δ-TaN (Fm-3m) | SCAN | average DOS within approximately ±0.2 eV of the Fermi level 0.393 states/eV per atom | mean Fermi speed 10.06 10⁵ m/s
Cd2SnSeTe2 (Imm2) | PBE | average DOS within approximately ±0.2 eV of the Fermi level 0.258 states/eV per atom